DFT results

compound, case, functional, remark, result
melt-quenched amorphous InGaZnO4 (quench rate 3 K/ps), "O atom (bonded to 4 Zn at 1.89 to 2.10 Å), defect-free, quenched sample 5", HSE06 on r2SCAN geometries, such values missed their lab check; a learned potential made the glass, quadrupole coupling C_Q of ¹⁷O -1.69 MHz
non-crystalline In2O3, "O atom (neighbours In at 2.07 Å (which has 4 O), In at 2.13 Å (5 O), In at 2.16 Å (5 O); 2.73 Å from the defect) at an O vacancy holding two H (charge 0; as two H on metals; the missing O was bonded to 4 In; nearest metals In at 2.0 Å, In at 2.1 Å, In at 2.9 Å, In at 3.2 Å and In at 3.6 Å)", LAK on r2SCAN geometries, such values missed their lab check; a learned potential made the glass; the structure isn't a minimum in HSE06, quadrupole coupling C_Q of ¹⁷O 5.12 MHz; field-gradient asymmetry η 0.40